Calculated properties

compound & system & method & force pulling the TiO back (at 10.48 fs) [eV/Å] & force pulling the TiO back (at 22.87 fs) [eV/Å] & force pulling the TiO back (at 38.42 fs) [eV/Å] & force pulling the TiO back (at 58.07 fs) [eV/Å] & force pulling the TiO back (at 86.14 fs) [eV/Å] & force pulling the TiO back (at 119.82 fs) [eV/Å] \\
\hline
O/TiN(100) at a coverage of 1.4 atoms/nm² on the initially bare surface & recoil ejection of TiO from the surface, T = 0 K, supercell area 0.71 nm², one trajectory following a 7.891 eV outward normal recoil of the whole TiO species, with its Ti atom 1.66 Å deeper than the topmost atom and 5 Ti–N bonds to the surface & r2SCAN molecular dynamics & 3.41 & 4.24 & 3.50 & 1.78 & 0.96 & 0.59 \\